W (110), bare, reaction [C4H9S]* + AlEt3 → Et* + [C4H9S]AlEt2 (AlEt3 = triethylaluminium) at a full inhibitor layer of butanethiol (bound by BuSH → C4H9S* + ½ H2; 6.1 per nm²), 1.48 nm² cell by r²SCAN+rVV10 (remark: not checked against measurements; an inhibitor lifts off the surface, over an unknown barrier; from a constrained structure, not a true saddle) => ETS − E(separated reactants) 3.72 eV, transition-state energy relative to the adsorbed state 4.24 eV